When Ba2TiS4 (P21/m) is calculated with r²SCAN+rVV10, the ⟨V$_{Bader}$⟩(Ba) is 26.9 Å³, the ⟨V$_{Bader}$⟩(Ti) is 9.9 Å³ and the ⟨V$_{Bader}$⟩(S) is 32.7 Å³. We ran r²SCAN+rVV10 shifted to the HSE06 gap on trigonal KYCdCl$_6$ (P-31c) and found that its long-wavelength index of refraction is 1.69, its ε$_{inf}$ is 2.86, its n(589 nm) is 1.72, its birefringence Δn at long wavelengths is 0.019, its birefringence at 589 nm is 0.021 and its Abbe number is 40. We ran r²SCAN on HfZrP2 (P63mc) and found that its total DOS at the Fermi energy calculated with SOC is 0.29 per eV per atom and its cohesive energy with SOC is 6.09 eV per atom. When hexagonal ScNi$_2$Ge (P6$_3$/mmc) is calculated with r²SCAN, the avg. Bader charge (Sc) is 1.61 e, the avg. Bader charge (Ni) is -0.66 e and the avg. Bader charge (Ge) is -0.30 e.